Computed values

Compound	Space group	Case	Functional	Minimum center-to-center spacing of two waveguides at a wavelength of 1550 nm [nm]
AgMgGaSe$_{3}$	C222, no. 21	-	MPB, on r2SCAN+rVV10 with the gap of HSE06	1610
CuAlGeS4	I-4	-	MPB, on r2SCAN with the gap of HSE06	1711
CsCdP	P63/mmc	-	MPB, on r2SCAN with the gap of HSE06	1102
CdCu₂GeS₃Se	Cm, #8	-	MPB, on r2SCAN with the gap of HSE06	1317
Mg$_{2}$ZnAs$_{2}$	P3m1, no. 156	-	MPB, on r2SCAN with the gap of HSE06	1047
Al2CTe	I-42d	-	MPB, on r2SCAN with the gap of HSE06	1270
MgBeSn$_{2}$P$_{4}$	I$\bar{4}$, no. 82	-	MPB, on r2SCAN with the gap of HSE06	1204
Al$_{2}$SiS	I$\bar{4}$2d, no. 122	-	MPB, on r2SCAN with the gap of HSE06	1237
orthorhombic ZnSiN2	Pna21	-	MPB, on r2SCAN with the gap of HSE06	2218
ordered In$_{0.5}$Ga$_{0.5}$N	Pmc2$_{1}$, no. 26	-	MPB, on r2SCAN with the gap of HSE06	1681
CaBe$_{2}$P$_{2}$	P$\bar{3}$m1, no. 164	-	MPB, on r2SCAN with the gap of HSE06	1245
βII-lithium orthovanadate	-	gap: own, wavelength: 1550, height: 310	MPB, on r2SCAN	2638
Ag2HgSiSe3S	Cm	-	MPB, on r2SCAN+rVV10 with the gap of HSE06	1304